Simulation summary

[GGA-PBE] intermetallic Ca4GdMg4 (space group I4/mmm): heat of formation = -0.08 eV per atom